r²SCAN+rVV10 run on monoclinic RaPtI6 in C2/c finished: theoretical Eg = 0.86 eV
DFT-PBE run on SrAgSb in P63/mmc finished: theoretical density = 6.04 g/cm³, formation energy ΔEcp relative to the most competing phases = -113 meV per atom, atomization energy per atom = 3.04 eV/atom, electronic density of states at the Fermi level N(EF) = 0.014 per eV per atom
DFT-PBE run on rhombohedral Zr2B2H3 in R-3m finished: volume per atom = 8.3 Å^3/atom
hybrid DFT (HSE06) run on tetragonal NaAlSe2 in I-42d finished: formation energy from the elements = -1.19 eV/atom
r²SCAN+U run on orthorhombic Mn3FeO8 in Cmmm finished: volume per atom = 9.4 Å^3/atom
r²SCAN+rVV10 run on CsHSO4 in P-1 finished: formation energy from the elements = -1.71 eV/atom; vs experiment: CsHSO4 (P21/c): formation enthalpy -1158.1 kJ/mol (298 K)
hybrid DFT (HSE06) run on orthorhombic CsCr2F6 in Imma finished: theoretical min. direct gap = 1.85 eV, theoretical density = 3.95 g/cm³
DFT (r2SCAN) run on LaThSi2 in Amm2 finished: highest magnetic moment on any atom = 0.05 μ_B, saturation magnetization = 0.03 T, absolute DOS spin polarization at EF = 22 %, energy of the lowest non-ferromagnetic order relative to the ferromagnetic state = 1 meV per magnetic atom
the Bethe-Salpeter equation (on r²SCAN's bands) run on rhombohedral NaPF6 in R-3 finished: energy offset ΔE of the lowest optically bright exciton from the lowest singlet state = 878 meV, total oscillator strength density of the lowest-lying bright exciton = 0.19 per nm³, first bright exciton's oscillator strength in its most strongly absorbed polarisation = 0.3 per nm³, energy of the lowest singlet exciton relative to the lowest triplet = 489.9 meV
hybrid DFT (HSE06) run on orthorhombic K2V2HCl5 in Amm2 finished: theoretical min. direct gap = 4.32 eV
DFT (r2SCAN) run on tetragonal Li2Si2S5 in I-4 finished: B0 = 6 GPa
r²SCAN+rVV10 run on triclinic NiCoO2F in P-1 finished: formation energy from the elements = -1.50 eV/atom
DFT (r2SCAN) run on tetragonal CsNaSnTe2 in I-4m2 finished: magnetization M = 0.00 μ_B/atom
DFT-PBE run on tetragonal GdAu6Si2 in I4/mmm finished: shear modulus of elasticity = 27.8 GPa, tensile modulus = 77 GPa
an optimally tuned hybrid (PBE-based) run on demicheleite-(I) (BiSI) in Pnma finished: short-range HFX fraction αSR (tuned) = 33.8 %, second central moment of the Wannier function used in the tuning procedure = 2.97 Å²
DFT-PBE run on orthorhombic NbWNi2B2 in Pmc21 finished: formation energy from the elements = -0.48 eV/atom
hybrid DFT (HSE06) run on trigonal Be2As2O7 in P-3 finished: theoretical Eg = 6.04 eV
DFT (r2SCAN) run on LaCl2F in C2/c, no spin finished: B0 = 48 GPa
hybrid DFT (HSE06) run on AgAsSe2 in R3m finished: theoretical min. direct gap = 1.23 eV; vs experiment: AgAsSe2 (rocksalt (B1), Fm-3m): band gap 0.9 eV
DFT (r2SCAN) run on cubic CsBH4 in F-43m finished: H Bader charge = -0.67 e
hybrid DFT (HSE06) run on LiSi2N3 in Pna21 finished: magnetization M = 0.00 μ_B/atom
r²SCAN+rVV10 run on triclinic C20Sb3O2F5 in P1 finished: theoretical Eg = 0.25 eV
DFT (r2SCAN) run on BeAlB in P-3m1 finished: volume per atom = 10.2 Å^3/atom
r²SCAN+rVV10 run on Ba2PdUO6 in I4/m finished: volume per atom = 15.5 Å^3/atom
DFT (r2SCAN) run on rhombohedral LiLa2FeO6 in R-3 finished: volume per atom = 11.2 Å^3/atom
r²SCAN+rVV10 run on Ag6V2F9 in P3 finished: magnetization M = 0.20 μ_B/atom
r²SCAN+U run on monoclinic Mn2TeO6 in P21/c finished: highest magnetic moment on any atom = 3.37 μ_B, saturation magnetization = 0.96 T
hybrid DFT (HSE06) run on monoclinic In(OH)2F·H2O in Pc finished: theoretical min. direct gap = 5.30 eV
r²SCAN+U run on triclinic Cs3NiO2(O2)2 in P-1 (remark: the magnetic order is undecided) finished: highest magnetic moment on any atom = 0.83 μ_B, saturation magnetization = 0.10 T, energy of the lowest non-ferromagnetic order relative to the ferromagnetic state = -0.8 meV per magnetic atom
an optimally tuned hybrid with spin-orbit coupling run on rhombohedral MgAl2GeO6 in R3 finished: theoretical Eg = 7.80 eV
DFT (r2SCAN) run on hexagonal Hf3Ta3Ga2B in P-62m, treated as non-magnetic finished: formation energy from the elements = -0.48 eV/atom
HSEsol run on tetragonal SrZnI4 in I41/a finished: formation energy from the elements = -1.27 eV/atom